Q: What does DFT (r2SCAN) give for CaCuSb (space group P63/mmc)?
A: The density of states N(E) averaged over approximately E_F ± 0.2 eV is 0.121 states/eV per atom.

Task: estimate the hybrid DFT (HSE06) result for the (001) surface of HfIn2 (space group I41/amd) (6.7 Å film).
Answer: density of states N(E) averaged over approximately E_F ± 0.2 eV 0.428 states/eV per atom

Task: estimate the rVV10 result for a nanosheet of monoclinic ZrTe3 (space group P21/m) (thickness 1 layer).
Answer: density of states N(E) averaged over approximately E_F ± 0.2 eV 0.329 states/eV per atom

Task: estimate the vdW-DF2 result for tetragonal La2YNi2B2N3 (100) (space group I4/mmm) (7.3 Å thick).
Answer: density of states N(E) averaged over approximately E_F ± 0.2 eV 0.524 states/eV per atom